[ωB97M-V//r2SCAN+rVV10] a-SiO2, surface OH number density = 4.1 per nm², etch step (*O)3SiF + HF(g) → (*O)2SiF2 + *OH (HF breaking the Si-O back bond), initial Si site coordination: 1 F at 1.59 Å + 3 O at 1.60/1.63/1.63 Å, A_cell = 1.45 nm² (remark: not checked against measurements; one patch of a glass that a learned potential made; one site of one small amorphous model; the reference surface relaxed to a lower form; the surface is metastable, as it has a lower form): adsorption energy before reaction (negative if bound) = -0.62 eV
[harmonic transition-state theory on rev-vdW-DF2] the reaction PtF6* → PtF5* + F* on Si-terminated PtSi(011) (axes b < a < c) precovered with 3.8 CH3 per nm², 1.58 nm² cell (remark: this method missed its lab check on clean surfaces' barriers; any barrier to entering the layer is left out; no saddle, as the path falls straight to the products; may be too fast, as any rise to the separated fragments isn't counted; further bonds break past the saddle): log10(sr) at 300 °C, with sr the reactive sticking coefficient without blocking by the layer = 0.0
[HSE06] interstitial H near the interface of pseudomorphic Si on Si0.75Ge0.25(001), 2.7 Å into the Si0.75Ge0.25 from interface 1, bonded to 2 Si at charge +1, bonded to 1 Si at charge -1 (remark: one site in one model): total spin magnetic moment (q = +1) = 0.00 Bohr magnetons, shortest bond length of the H atom, to Si, charge state +1 = 1.593 angstrom, intrinsic atomic orbital (IAO) partial charge of H in charge state +1 = -0.14 e
[HSE06] monoclinic ZrO2, complex of Zr-site Si and Zr-site Nb, charge 0, spin 1/2, about C1 symmetry, nucleus: Zr with 7 O at 2.03 to 2.31 Å, 3.94 Å from the atom with the most spin (remark: hardly checked against measurements for such a metal; the isotropic part is numerically unsure by about 3 MHz; the isotropic part lacks core polarization): isotropic component of the ⁹¹Zr hyperfine tensor = -6.01 MHz
[rev-vdW-DF2] Mo(110) (clean), band of the wag of H bonded to Mo and Si (one mode per cell) at the reacting site after the step SiH3(NiPr2) → SiH3* + NiPr2*, A_cell = 1.1 nm² (remark: such values missed their lab check in r2SCAN+rVV10; the product may have lower forms): harmonic normal-mode frequency = 341 cm-1
[ωB97M-V/SMD//B3LYP-D4] aqueous-phase Si–O bond-breaking reaction between NH3 and Si(OH)3-OH, associative pathway, 3 additional explicit waters, etchant concentration 1 mol/L (remark: this method missed its lab check): ΔEel(separated reactants → product complex) = 12.1 kJ/mol
[PBEsol at r2SCAN's lattice] wurtzite GaN (P63mc), B on Ga's site next to interstitial N, charge +2, Cs symmetry, local vibrational mode: the 3rd highest of 11: mode frequency (harmonic) = 967 cm-1
[r2SCAN ΔSCF] amorphous In-Ga-Zn oxide (In:Ga:Zn = 2:1:1), O atom (of those within 4 Å) whose 1s level changes most at an O vacancy (charge 0) (remark: not checked against measurements; a learned potential made the glass; some sites may ionize in a larger cell; some sites include a lasting rearrangement of the glass): O 1s core-level shift (CLS) averaged over 33 sites and referenced to the mean O binding energy in the defect-free film = -0.04 eV, shift in O 1s core-electron binding energy (ΔCEBE) from the O average of the film without defects, minimum of 33 sites = -0.72 eV, O 1s chemical shift with respect to the average O 1s binding energy in the defect-free film, highest of 33 sites = 0.66 eV, 1σ spread of the O 1s core-level binding-energy shift over 33 sites = 0.36 eV, mean O 1s core-level binding-energy shift over the 6 sites bonded to 2 In, 1 Ga and 1 Zn (relative to the O mean in the defect-free film) = 0.20 eV
[HSE06 ΔSCF on r2SCAN geometries] 4H-SiC (P63mc), Al on Si's site next to B on C's site, 4H polytype, charge 0, on the C site with 4 Si at 1.89 Å and the Si site with 4 C at 1.89 to 1.90 Å, atom: Si with 3 C at 1.87 to 1.93 Å and 1 B at 1.93 Å, 1.9 Å from the defect (remark: such values missed their lab check; the frozen core may make Si's shifts 10 to 20% too large): Si 2p BE shift referenced to the same crystallographic site in the pristine host = -0.43 eV, Si 2p core-level binding energy shift relative to the average over Si sites in the perfect crystal = -0.41 eV
[r2SCAN] amorphous In-Zn oxide (In:Zn = 1:2), In atom (bonded to 6 O; to 5 O without the defect; 2.49 Å from the defect) at interstitial H (charge +1; as a hydroxyl; nearest metals In at 2.5 Å, In at 2.5 Å, In at 2.6 Å, In at 2.7 Å and In at 3.5 Å) (remark: such values missed their lab check, which had only other elements; a learned potential made the glass; includes a lasting rearrangement of the glass): ¹¹⁵In C_Q = -184 MHz, EFG tensor asymmetry = 0.88
[HSE06 on r2SCAN geometries] In-Ga-Zn oxide (amorphous, 1:3:6 metal atomic ratio), Zn atom (neighbours O at 1.95, 1.98 and 2.08 Å; H at 1.76 Å; nearest metal Zn at 2.82 Å; 1.76 Å from the defect) at an O vacancy holding one H (charge 0; as H on metal; the missing O was bonded to 1 Ga and 3 Zn; nearest metals Zn at 1.8 Å, Zn at 2.0 Å, Ga at 2.2 Å, Zn at 2.5 Å and Zn at 3.2 Å) (remark: a learned potential made the glass; this form is never the stable one in HSE06): Ns↑ − Ns↓ in the atom's PAW sphere = 0.005 electrons, p-orbital spin population in the atom's PAW sphere = 0.007 electrons, net spin of d character in the atom's projector augmented-wave sphere = 0.002 electrons
[HSE06 on r2SCAN+rVV10 geometries] HfS2 (P-3m1) with 2.08% Br substitution for S (6.2×10²⁰ cm⁻³), bulk layered structure, periodically repeated neutral impurities, r2SCAN+rVV10 lattice of the pure host, spin-orbit coupling not included (remark: this method missed its lab check): calculated doped-minus-undoped band gap difference using the host-like band edges = 0.007 eV